Simulation summary

HSE06 hybrid DFT run on monoclinic Ba2SrIn2As2P2 (Cm) finished: mean nearest-neighbour (NN) separation for arsenic = 2.644 Å, mean nearest-neighbour (NN) separation for phosphorus = 2.574 Å
r2SCAN meta-GGA run on Ga2Al3BSb2As4 (Cm) finished: mean nearest-neighbour (NN) separation for arsenic = 2.346 Å, mean nearest-neighbour (NN) separation for antimony = 2.432 Å
r2SCAN meta-GGA run on MoAsP (P1) finished: mean nearest-neighbour (NN) separation for arsenic = 2.282 Å
GGA-PBEsol run on K4As3PH4 (P1) finished: mean nearest-neighbour (NN) separation for arsenic = 1.570 Å
HSE06 hybrid DFT run on monoclinic Ba2SrIn2As3P (Cm) finished: mean nearest-neighbour (NN) separation for arsenic = 2.633 Å, mean nearest-neighbour (NN) separation for phosphorus = 2.656 Å